First-principles data

WC gives tetragonal MnFePdNi9 in P4mm a DOS near EF (about ±0.4 eV) of 1.138 states/eV per atom, a spin polarization near EF of -34.95 % and a maximum atom-resolved spin moment of 3.231 Bohr magnetons.
DFT (PBEsol) gives monoclinic Cs3RhF6 in C2/m (+1% uniaxial strain along [010]) a cell volume per atom of 21.0 A^3/atom.